DFT results

Compound & System & Functional & Remark & Energy offset from the mean O site, q = +1 [eV] \\
\hline
interstitial H in a non-crystalline In-Hf-Zn mixed oxide (In:Hf:Zn = 3:1:2 by moles of metal) & averaged over O sites with 2 In + 1 Zn neighbours & r2SCAN meta-GGA & a learned potential made the glass; not checked against measurements & -0.39 \\